With LAK on r2SCAN geometries, we obtain for an O atom (bonded to 1 Ga and 2 Zn; 3.92 Å from the defect) at an O vacancy holding one H (charge -1; as H on metal; the missing O was bonded to 2 In and 1 Zn; nearest metals In at 1.9 Å, Zn at 2.2 Å, In at 2.2 Å, Ga at 3.3 Å and Ga at 3.6 Å) in amorphous InGaZnO4 (remark: such values missed their lab check; a learned potential made the glass; it may ionize in a larger cell; metals trap two of the electrons, and in HSE06 such forms are almost never as stable as charge +1; includes a lasting rearrangement of the glass) a quadrupole coupling C_Q of ¹⁷O of 4.32 MHz.